crystal & case & method & remark & initial-state energy, E$_{IS}$, with the lone neutral site and H$_2$ in the gas phase as the energy zero [eV] \\
\hline
regular Zn–O bond near the interface between amorphous InGa$_3$Zn$_2$O$_8$ and amorphous Al$_2$O$_3$ on top of it & 0.5 Å into the amorphous InGa3Zn2O8 from interface 2, total charge 0, reaction: Zn-O + H2 → Zn-H + H-O & HISS & one path at one site in one model; the H2 is bound to the site; the start is hardly a minimum; not checked against measurements & 1.17 \\
an O vacancy near the interface of amorphous SiO2 on amorphous InGaZnO4 & 6.4 Å into the amorphous InGaZnO4 from interface 1, total charge 0, reaction: the O vacancy + H2 → 2 H on its cations & RPBE & one path at one site in one model; may include a change elsewhere in the stack; the reactants have a lower arrangement; not checked against measurements & 1.68 \\